* SrZnO2(101) surface (space group Pnma): r2SCAN+rVV10 ionization potential 4.3 eV
* Hf3PbB (space group Pm-3m): DFT (r2SCAN) B0 127 GPa
* BaGe4O9 (space group C2): QSGW with the vertex QP energy gap at the vertex-corrected QSGW level 6.84 eV, lowest direct QP bandgap (QSGW incl. vertex correction) 6.84 eV
* LiV6Cu7(001) surface (space group C2/m): RPBE (remark: on (001), C next to Cu, O to Cu and Li) dissociative chemisorption energy of CO2 with fragments on neighbouring sites at the RPBE level 0.45 eV
* CaAlSnN3 (space group Pmc21): hybrid DFT (HSE06) magnetic moment per atom 0.0 μB/atom
* Sn4Se7 (space group R-3): r2SCAN+rVV10 area-weighted mean surface energy from the Wulff construction 0.29 J m⁻², Wulff area fraction of the main facet family 47 %, ECS flatness 1.98, crystal elongation from the Wulff construction 1, nanoparticle formation energy (size 5 nm) -0.345 eV/atom
* KBiO3 (space group Pn-3): the study of doping limits (r2SCAN, against HSE06's band edges) p-type Fermi-level pinning energy above the valence-band maximum 1.88 eV, upper limit of the Fermi level under n-type doping, measured down from the CBM -1.36 eV
* BaBe2(PO4)2 (space group P-3): DFT (r2SCAN) density 3.48 g cm⁻³, cohesion energy 5.92 eV/atom; vs expt.: BaBe2(PO4)2 (minjiangite, P6/mmm): density = 3.507 g/cm³ (single crystal, X-ray density)
* Rb2PdGeO4 (space group P42/m), (110) surface: DFT (r2SCAN) (remark: may be polar) surface formation energy 0.8 J m⁻²
* ThAsS (space group P4/nmm): DFT (r2SCAN) E_f -1.8 eV/atom
* MnIn(PO4)2 (space group C2/m), ion: H, by: interstitial, directions: 1: r2SCAN+U (on a learned potential's structures, which DFT didn't relax again where its forces were small, with any size correction from that potential's own relaxations) Em (H_i, lowest-barrier path) 0.21 eV
* K2Sr8Te9 (space group R-3m): vdW-DF-cx V/N 37 Å³ per atom
* Gd3SbO7 (space group Cmcm): DFT (r2SCAN) (remark: the magnetic order is undecided) max. atomic moment 6.88 μ_B, saturation magnetization 0.00 T, energy gain of the FM state over the most stable alternative spin configuration -3 meV per magnetic atom
* NiPbBi2 (space group Pnma): DFT (PBEsol) density 11.15 g cm⁻³, signed distance to the hull of all other phases (positive above) -26 meV atom⁻¹, electronic density of states at the Fermi level N(EF) 0.35 per eV per atom
* KTlSO4 (space group Pnma): DFT (PBEsol) shear modulus 13 GPa, Young modulus 35 GPa
* Fe5Co6Ga (space group Immm): DFT (r2SCAN) B0 203 GPa
* SrHg3Ti4O12 (space group Im-3): DFT (r2SCAN) shear modulus 89 GPa, Young modulus 233 GPa
* Y2Bi12SnRuO24 (space group R-3): DFT (r2SCAN) shear modulus 29 GPa, Young modulus 75 GPa
* Lu4Hf3S12 (space group C2/m), element: S: r2SCAN+D4 surface sulfur vacancy formation energy 4.31 eV
* Sc2Hf2N3 (space group R-3m): DFT (r2SCAN) B0 198 GPa
* LiZn3InS5 (space group C2), phosphorus-on-sulfur substitution (PS): the study of a defect (r2SCAN+rVV10, against HSE06's band edges) defect formation energy at mid-gap under the most favorable growth conditions 1.36 eV
* In4SeS5 (space group Pmmn): HSE06 with spin-orbit coupling where it matters, at 300 K density of states effective mass of holes calculated with the HSE06 hybrid functional 1.69 m_e
* MgHg2ZnTe4(001) surface (space group I-42m): RPBE (remark: relaxed again to a volume 9% larger than its try's) H adsorption energy (RPBE) 1.14 eV, RPBE adsorption energy of OH 1.17 eV, relative adsorption energy Ead(H) − Ead(OH) at the RPBE level -0.04 eV
* KHf4Ta2N9 (space group C2/m): DFT (r2SCAN) shear modulus 41 GPa, Young modulus 104 GPa
* Rb2WS4(100) surface (space group C2/m), against: water: band alignment (HSE06, as a correction to r2SCAN+rVV10) HSE06 driving force for photocatalytic H₂ evolution at pH 7 1.51 eV, band-edge overpotential for oxygen evolution χ(O₂) at pH 7 (HSE06) -0.02 eV, lesser of the available HER and OER overpotentials in neutral water at the HSE06 level -0.02 eV
* AgBiI4 (space group P2/c): r2SCAN+D4 E_f -0.4 eV/atom
* Hg2Zn2Se3S(100) surface (space group C2): r2SCAN+rVV10 surface formation energy 0.5 J m⁻²
* La2Sn2O7 (space group Fd-3m): DFT (r2SCAN) density 6.75 g cm⁻³, signed distance to the hull of all other phases (positive above) -120 meV atom⁻¹, cohesion energy 5.93 eV/atom
* HfSn4O10 (space group Cmmm): DFT (r2SCAN) E_f -2.2 eV/atom
* tetragonal AgInS2: DFT (r2SCAN) optical dielectric constant calculated with r2SCAN 6.64
* MgTi3Ta2C6 (space group C2/m): DFT (r2SCAN) B0 256 GPa
* orthorhombic Bi2SiO5 (space group Cmc21): DD-RSH-CAM with spin-orbit coupling calculated excess of the smallest direct bandgap over the fundamental bandgap at the DD-RSH-CAM level 0.00 eV